TiVW in P4/nmm, no. 129
functional: DFT-r2SCAN
minimum vanadium–tungsten bond distance d_min: 2.63 Å
minimum titanium–tungsten bond distance d_min: 2.72 Å

Y4SiAs2S in P2/m
functional: DFT-r2SCAN
Drude plasma energy ħΩ_p: 2.05 eV
square root of the mean-square Fermi velocity: 5.79 ×10⁵ m/s
figure of merit ρ0λ: 71.0 ×10⁻¹⁶ Ω m²
minimum plasma frequency: 1.81 eV
largest principal plasma frequency: 2.18 eV
electrical resistivity times electron mean free path (ρ·λ) for transport along the best axis: 61.4 ×10⁻¹⁶ Ω m²